| Formula | Space group | Case | Method | Remark | Result | measured |
|---|---|---|---|---|---|---|
| MgHfNi2Bi2 | Fdd2 | neutral native Hf interstitial (Hf(i)), 24-site supercell, all Δμ = 0 relative to the elemental phases | PBEsol | doubtful | defect formation energy 2.7 eV | - |
| Zr5Ge3 | Fmmm | Sb replacing Ge (SbGe) (9-fold site), 1 out of 12 | HSE06 | - | substitution energy 0.4 eV | - |
| (001) Ta6WC7 surface | C2/m | 13.9 Å thick layer | PBEsol | - | work function 4.0 eV | - |
| Ru2GeSi | Fm-3m | (110) surface, 4.2 Å film | r²SCAN+SOC | doubtful | density of states within about 0.2 eV of the Fermi level 0.775 states/eV per atom | - |
| ordered ZrS1.5Se0.5 | - | Cl replacing S (ClS) (site 1 of 3) in a sheet, 1 out of 18 | PET-OMAD-S (machine-learned potential) | - | substitution energy -0.6 eV | - |
| LaZn2In | Pmma | - | BEEF-vdW | - | density of states within about 0.4 eV of the Fermi level 0.536 states/eV per atom | - |
| Ba3NbCr2O9 | P-3m1 | neutral Ba vacancy (VBa) (site 2 of 2), 30-site supercell, all Δμ = 0 relative to the elemental phases | r²SCAN+rVV10 | doubtful: the cell isn't fully relaxed | defect formation energy 8.5 eV | - |
| La3Ir4P4 | Immm | Pt replacing Ir (PtIr) (4-fold site), 1 out of 12 | PET-OMat-S (machine-learned potential) | - | substitution energy 0.2 eV | - |
| SrMg6Ge2 | P4/mmm | Ga replacing Ge (GaGe), 1 out of 8 | r2SCAN | - | density of states within about 0.4 eV of the Fermi level 0.305 states/eV per atom | - |
| SrCuO6I | P312 | - | r²SCAN0 | - | calculated widest gap near the Fermi level 3.740 eV; calculated gap between filled and empty levels 3.740 eV; largest spin moment on one atom 1.079 μB | - |
| manganese selenide | R-3m | neutral Se vacancy (VSe) (site 1 of 2), 24 atoms per supercell | PBEsol | not the ground state | spin polarisation near the Fermi level -7.05 %; net spin moment of the cell 44.38 μB; largest spin moment on one atom 3.923 μB | - |
| wurtzite-stannite copper zinc silicon selenide | - | Ag replacing Cu (AgCu), 1 out of 8 | SCAN0 | - | calculated widest gap near the Fermi level 2.493 eV; calculated gap between filled and empty levels 2.493 eV | undoped Cu2ZnSiSe4 (wurtz-stannite, Pmn21): band gap = 2.2 eV (300 K, indirect) |
| ordered ZnSnAs0.25P1.25Sb0.5 | P1 | - | SevenNet-0 (machine-learned potential) | - | bulk modulus 55 GPa | - |
| RhIn2 | Fm-3m | - | HSE06 | doubtful: it includes the strain energy of another functional's geometry | energy of formation -0.5 eV/atom | - |
| BaPt3Ni2 | P6/mmm | neutral Ba vacancy (VBa), 36-site supercell, all Δμ = 0 relative to the elemental phases | SOGGA11 | doubtful: it includes the strain energy of another functional's geometry | defect formation energy 4.3 eV | - |
| (010) Mg2BN2Br surface | C2/c | 9.9 Å thick layer | HSE06 | - | calculated band gap 3.5 eV | - |
| Ta3W2Mo3P8 | Pm | neutral W antisite on the Ta site (WTa) (site 2 of 3), 32-site supercell, all Δμ = 0 relative to the elemental phases | r2SCAN | - | defect formation energy 1.2 eV | - |
| Ba2Sr2Ge2AsSe7 | P1 | closely spaced dopants | PBEsol | doubtful: the reference from which the result counts may be unsound | interaction energy of the pair (negative for attraction) -1.176 eV | - |
| (010) lead hafnate surface | P2_1/m | 5.1 Å thick layer | HSE06 | - | electron affinity 1.9 eV | - |
| (10-10) YNb2B6 surface | P6/mmm | 4.7 Å thick layer | PBEsol | - | surface energy 4.1 J/m2 | - |
| Au4In2SnSb | I4/mmm | - | r2SCAN | doubtful | density of states within about 0.2 eV of the Fermi level 0.306 states/eV per atom | - |
| Ag7PdAl | Imm2 | - | LDA | doubtful: it includes the strain energy of another functional's geometry | energy of mixing from Pd8Al and Ag8Al in the I4/mmm structure -13.64 meV/atom | - |
| Zn7Se5Te2 | R3m | neutral native Se interstitial (Se(i)), 42 atoms per supercell | HSE06 | - | calculated widest gap near the Fermi level 1.539 eV; calculated gap between filled and empty levels 1.539 eV | - |
| Hg2TeBr3 | P21/c | neutral Li interstitial, 24-atom cell | TM | - | net spin moment of the cell 1 μB; largest spin moment on one atom 0.287 μB | - |